BaCr2O4 in Pmmn, orthorhombic / HSE06 / theoretical minimum vertical gap between the valence and conduction bands 4.10 eV / theoretical Eg^SOC 3.75 eV
CdCs2Te2 in Ibam, orthorhombic / HSE06 / theoretical minimum vertical gap between the valence and conduction bands 2.75 eV / theoretical Eg^SOC 2.49 eV / calculated density 4.51 g/cm³ / energy above the convex hull of competing phases -46 meV per atom